Calculated properties

Task: estimate the r2SCAN with spin–orbit coupling result for electrons in the conduction band of trigonal GaLaTeO6 in P-31c.
Answer: Seebeck coefficient at 600 K (doping 1e+18 per cm³) -518 μV/K, Seebeck coefficient at 600 K (doping 1e+19 per cm³) -322 μV/K, Seebeck coefficient at 600 K (doping 1e+20 per cm³) -146 μV/K and Seebeck coefficient at 600 K (doping 1e+21 per cm³) -35 μV/K

Task: estimate the HSE06 with spin–orbit coupling result for valence-band holes in rhombohedral LiTi2P3O12.
Answer: Seebeck coefficient at 600 K (doping 1e+18 per cm³) 687 μV/K, Seebeck coefficient at 600 K (doping 1e+19 per cm³) 489 μV/K, Seebeck coefficient at 600 K (doping 1e+20 per cm³) 293 μV/K and Seebeck coefficient at 600 K (doping 1e+21 per cm³) 114 μV/K